Simulation summary

Zn2PBr, sheet; DFT (PBEsol) (remark: doubtful); electron affinity: 4.04 eV
Ge2SSe, nanosheet; hybrid DFT (HSE06); electron affinity: 3.05 eV